First-principles data

At the r²SCAN level, YZrCo₄Sn₂ [P4/mmm, no. 123] shows a formation energy per atom of -0.32 eV atom⁻¹.